Q: What does DFT-r2SCAN give for RbScO2 in P63/mmc (-3% biaxial strain in the (0001) plane)?
A: The electron effective mass is 0.60 electron masses.

Task: estimate the rev-vdW-DF2 result for the sodium lanthanum lead oxide NaLaPb<sub>2</sub>O<sub>6</sub> in I-42m (lattice fixed to that of NaLaSn<sub>2</sub>O<sub>6</sub>).
Answer: electron effective mass 0.20 electron masses

Task: estimate the DFT-PBEsol result for ordered MgGa<sub>0.5</sub>Al<sub>1.5</sub>O<sub>4</sub> in Cm.
Answer: electron effective mass 0.33 electron masses

Q: What does DFT-PBEsol give for Cu2InScO4 in P312?
A: The electron effective mass is 0.59 electron masses.

Q: What does DFT-PBEsol give for Mg<sub>2</sub>TiGeO<sub>6</sub> in R3 (+3.6% equibiaxial strain in (0001), other strain components zero)?
A: The electron effective mass is 1.20 electron masses.

Task: estimate the TPSS result for the scandium thallium sulfide ScTlS<sub>2</sub> in P6<sub>3</sub>/mmc (+2.4% equibiaxial strain in (10-10), other strain components zero) (remark: doubtful).
Answer: electron effective mass 1.33 electron masses

Task: estimate the DFT-r2SCAN result for GeSi3O8 in C2 (+2.4% biaxial strain in the (001) plane, other dimensions held).
Answer: electron effective mass 0.59 electron masses

Q: What does DFT (LDA) give for ordered Ge<sub>0.2</sub>Si<sub>0.8</sub>C in I-4m2 (uniaxial [110] strain of +1.2%) (remark: doubtful)?
A: The electron effective mass is 0.29 electron masses.

Task: estimate the DFT-PBEsol result for BaPbZr2O6 in Amm2 (-3% biaxial strain in the (100) plane) (remark: doubtful).
Answer: electron effective mass 0.62 electron masses

Q: What does DFT-PBEsol give for the potassium sodium silver iodide KNaAgI<sub>3</sub> in Pmm2?
A: The electron effective mass is 0.27 electron masses.

Task: estimate the r2SCAN+D3(BJ)-ATM result for ordered CuIn<sub>0.5</sub>Ga<sub>0.5</sub>O<sub>2</sub> in C2/m.
Answer: electron effective mass 0.48 electron masses

Task: estimate the DFT-PBEsol result for CaB<sub>2</sub>PtO<sub>6</sub> in R-3 ((10-10)-plane biaxial strain: +1.5%) (remark: doubtful).
Answer: electron effective mass 2.86 electron masses